Calculated properties

Task: estimate the DFT (PBEsol) result for ordered SrS0.25Se0.75 (No. 123).
Answer: volume per atom 29.0 Å^3/atom

Task: estimate the DFT (PBEsol) result for MgS2TeZn2 (No. 156).
Answer: hole conductivity effective mass (directional harmonic mean) 0.264 m_0, Hill shear modulus 24.03 GPa, isotropic Young's modulus in the Voigt–Reuss–Hill (VRH) scheme 63.56 GPa, single-crystal elastic constant C11 99.51 GPa and single-crystal elastic constant C12 43.26 GPa

Q: What does DFT (PBEsol) give for InTa3 (No. 223)?
A: The formation enthalpy is 0.11 eV atom⁻¹.

Task: estimate the PET-OMAD-S (machine-learned potential) result for TaNbCo4Al6 (I4/mmm).
Answer: lowest ω_opt(Γ) (< 0 if imaginary) 119.7 cm⁻¹

Q: What does DFT (PBEsol) give for Br3ClHgNa2 (No. 38)?
A: The static k value is 7.7.

Q: What does r2SCAN meta-GGA give for AgIrPt2 (No. 47) (cell parameters taken from IrPt2Cu) (remark: without LO-TO splitting)?
A: The top zone-centre optical mode is 240 cm⁻¹.

Q: What does r2SCAN meta-GGA give for FeInRh2 (No. 166) (remark: not the ground state)?
A: The net magnetization is 0.00 μB/atom.

Task: estimate the HSE06 hybrid DFT result for Li2NaRh3Sn3Zr3 (No. 44).
Answer: mean separation ⟨d⟩ between sodium and its 8 closest neighbors 2.835 Å

Q: What does EV93 give for K2CaCl4 (C2/m) (+1% biaxial strain in the (010) plane)?
A: The mean electronic dielectric constant ε_∞ is 2.411 and the static refractive index n(0) averaged over directions is 1.553.

Task: estimate the r2SCAN meta-GGA result for ZnCN2 (I-42d) (-1.5% uniaxial strain along [110]).
Answer: strain energy E_s 0.504 meV per atom and σ_uniaxial (tensile > 0) -0.819 GPa

Task: estimate the vdW-DF-cx result for CuGaHgTe3 (No. 8).
Answer: formation enthalpy -0.14 eV atom⁻¹

Task: estimate the MACE-MPA-0 (machine-learned potential) result for CuNiRu2 (No. 99).
Answer: lowest ω_opt(Γ) (< 0 if imaginary) 124.0 cm⁻¹

Q: What does RPA@r2SCAN give for Pt2Ru (No. 139)?
A: The formation enthalpy is 0.10 eV atom⁻¹.

Q: What does PET-OMat-S+D3(BJ) (machine-learned potential) give for Al2GaN3 (No. 119) (uniaxial strain ∥ [001]: -3%)?
A: The strain energy E_s is 5.422 meV per atom and the σ_uniaxial (tensile > 0) is -4.997 GPa.

Q: What does DFT (PBEsol) give for AgPbTeF (P4/nmm)?
A: The Hill shear modulus is 21.80 GPa, the isotropic Young's modulus in the Voigt–Reuss–Hill (VRH) scheme is 58.25 GPa, the single-crystal elastic constant C11 is 95.56 GPa, the single-crystal elastic constant C12 is 46.16 GPa and the single-crystal elastic constant C13 is 48.70 GPa.

Q: What does DFT (PBEsol) give for CuAsSe (P-3m1)?
A: The formation enthalpy is -0.05 eV atom⁻¹.

Q: What does DFT (PBEsol) give for zinc-blende GaSb (F-43m)?
A: The lattice thermal conductivity (κ_xx + κ_yy + κ_zz)/3 at room temperature is 32.68 W/mK and the average lattice thermal conductivity of the isotopically pure crystal at room temperature is 33.57 W/mK.
Measurements on GaSb (F-43m) find a thermal conductivity of 32 W/(m K) (zincblende, single crystal, 300 K).

Task: estimate the SevenNet-0 (machine-learned potential) result for Ta2Nb2GeSi (P4mm).
Answer: volume per atom 17.1 Å^3/atom

Task: estimate the r2SCAN meta-GGA result for GeNa2S3SeZn (No. 8) (cell parameters taken from Na2ZnSnSeS3).
Answer: theoretical minimum vertical band gap 1.600 eV

Task: estimate the PBEsol+SOC result for VRh (Cmmm) (+1.5% biaxial strain in the (100) plane).
Answer: near-Fermi-level density of states (DOS, window half-width ≈ 0.2 eV) 0.758 states/eV per atom and mean Fermi speed 2.541 10⁵ m/s

Task: estimate the DFT (PBEsol) result for AuBrCa2O2 (No. 166) (remark: without LO-TO splitting).
Answer: top zone-centre optical mode 600 cm⁻¹

Task: estimate the mBEEF result for BiMgRb (No. 129) ((110) plane strained biaxially by -2.25%).
Answer: volume per atom 35.1 Å^3/atom

Q: What does DFT (PBEsol) give for Ta2WMo (P4/mmm)?
A: The single-crystal elastic constant C13 is 185.7 GPa, the single-crystal elastic constant C33 is 392.8 GPa, the single-crystal elastic constant C44 is 72.28 GPa, the isotropically averaged Drude plasma energy is 7.940 eV, the bare in-plane plasma frequency ω_p,ab is 7.968 eV and the Drude plasma frequency for light polarized along c is 7.883 eV.

Q: What does HSE06 hybrid DFT give for O6Sc2SnZn (No. 146) (uniaxial strain ∥ [0001]: +1%)?
A: The theoretical band-gap energy is 4.82 eV.